First-principles data

Task: estimate the HSE06 with spin–orbit coupling result for electrons in Sr2AgO2F [No. 166].
Answer: 600 K Seebeck coefficient when doped to 1e+18 carriers per cubic centimeter -556 μV K⁻¹, 600 K Seebeck coefficient when doped to 1e+19 carriers per cubic centimeter -359 μV K⁻¹, 600 K Seebeck coefficient when doped to 1e+20 carriers per cubic centimeter -175 μV K⁻¹ and 600 K Seebeck coefficient when doped to 1e+21 carriers per cubic centimeter -66 μV K⁻¹

Q: What does r2SCAN with spin–orbit coupling give for electrons in Cs2KAl3F12 [No. 166]?
A: The 600 K Seebeck coefficient when doped to 1e+18 carriers per cubic centimeter is -494 μV K⁻¹, the 600 K Seebeck coefficient when doped to 1e+19 carriers per cubic centimeter is -298 μV K⁻¹ and the 600 K Seebeck coefficient when doped to 1e+20 carriers per cubic centimeter is -123 μV K⁻¹.

Task: estimate the r2SCAN with spin–orbit coupling result for CaAg2S2 [No. 164].
Answer: ratio of a-axis electrical conductivity to relaxation time at 900 K without doping 0.0037 ×10¹⁸ per Ω m s and undoped electrical conductivity over relaxation time along the c axis at 900 K 0.0051 ×10¹⁸ per Ω m s

Q: What does HSE06 give for CaCoF4 [No. 88]?
A: The high-frequency relative permittivity is 2.26, the refractive index n is 1.50, the linear birefringence is 0.002, the sub-gap reflectivity R is 0.040 and the electronic dipole polarizability is 5.31 Å³ per formula unit.

Q: What does r2SCAN give for matlockite-type SmOCl?
A: The √⟨u²⟩ per Cartesian component for Sm at 0 K is 0.032 Å, the √⟨u²⟩ per Cartesian component for O at 0 K is 0.053 Å and the √⟨u²⟩ per Cartesian component for Cl at 0 K is 0.057 Å.

Q: What does r2SCAN give for Al2CO [No. 166]?
A: The r.m.s. amplitude of thermal vibration of Al along the c-axis at T = 298 K is 0.061 Å, the 298 K rms displacement ⟨u_⊥c²⟩^(1/2) of aluminum atoms is 0.060 Å, the r.m.s. amplitude of thermal vibration of C along the c-axis at T = 298 K is 0.067 Å, the 298 K rms displacement ⟨u_⊥c²⟩^(1/2) of carbon atoms is 0.056 Å, the r.m.s. amplitude of thermal vibration of O along the c-axis at T = 298 K is 0.057 Å and the 298 K rms displacement ⟨u_⊥c²⟩^(1/2) of oxygen atoms is 0.070 Å.

Task: estimate the r2SCAN+U result for CrTiSbO6 [No. 102].
Answer: average on-site IFC (Cr) 350 N/m, average on-site IFC (Ti) 314 N/m, average on-site IFC (Sb) 560 N/m and average on-site IFC (O) 244 N/m

Q: What does HSE06 give for Gd(IO3)3 [No. 14]?
A: The high-frequency relative permittivity is 3.49, the refractive index n is 1.87, the linear birefringence is 0.075, the sub-gap reflectivity R is 0.092 and the electronic dipole polarizability is 22.1 Å³ per formula unit.

Task: estimate the r2SCAN with spin–orbit coupling result for holes in Ba2Zr3O8 [No. 12].
Answer: maximum power factor per unit relaxation time (PF/τ) at 300 K 21 ×10¹⁰ W/(m K² s), maximum power factor per unit relaxation time (PF/τ) at 600 K 30 ×10¹⁰ W/(m K² s) and maximum power factor per unit relaxation time (PF/τ) at 900 K 30 ×10¹⁰ W/(m K² s)

Q: What does r2SCAN+U give for CrWF6 [No. 148] (300 K)?
A: The third-order anharmonic force in classically sampled thermal configurations as a percent of the harmonic force is 18, the Γ_4ph as a percentage of Γ_total for heat-carrying phonons is 10 and the percentage contribution of tunneling to thermal conductivity is 3.

Q: What does HSE06 with spin–orbit coupling give for electrons in Zn5In2S8 [No. 119]?
A: The 600 K Seebeck coefficient when doped to 1e+18 carriers per cubic centimeter is -382 μV K⁻¹, the 600 K Seebeck coefficient when doped to 1e+19 carriers per cubic centimeter is -195 μV K⁻¹ and the 600 K Seebeck coefficient when doped to 1e+20 carriers per cubic centimeter is -63 μV K⁻¹.

Q: What does r2SCAN give for Ba2RhNbO6 [No. 225] (600 K)?
A: The third-order anharmonic force in classically sampled thermal configurations as a percent of the harmonic force is 20, the Γ_4ph as a percentage of Γ_total for heat-carrying phonons is 8 and the percentage contribution of tunneling to thermal conductivity is 10.

Q: What does r2SCAN+rVV10 give for 1T-PtSe2 [No. 164]?
A: The r.m.s. amplitude of thermal vibration of Pt along the c-axis at T = 298 K is 0.092 Å, the 298 K rms displacement ⟨u_⊥c²⟩^(1/2) of platinum atoms is 0.061 Å, the r.m.s. amplitude of thermal vibration of Se along the c-axis at T = 298 K is 0.091 Å and the 298 K rms displacement ⟨u_⊥c²⟩^(1/2) of selenium atoms is 0.075 Å.

Q: What does r2SCAN give for ZrIr [No. 63]?
A: The rate of change of the top mode's frequency with pressure is 1.9 cm-1/GPa, the Gruneisen parameter of the highest phonon mode is 1.56, the lowest mode gamma of vibrations at 50 cm-1 or higher is 1.0 and the incompressibility is 200 GPa.

Task: estimate the r2SCAN+rVV10 result for BaSrZnS3 [No. 62] (600 K).
Answer: lattice thermal conductivity 1.3 W m-1 K-1, κ_lat without phonon-isotope scattering 1.3 W m-1 K-1, lattice thermal conductivity at a grain size of 100 nm 1.1 W m-1 K-1, lattice component of thermal diffusivity 0.80 mm²/s, volumetric specific heat at constant volume 1.64 MJ/(m³ K) and specific-heat-weighted anharmonic phonon linewidth in percent of frequency 4.1

Task: estimate the r2SCAN result for BaTi4O9 [No. 59].
Answer: mean polar LO phonon energy 75 meV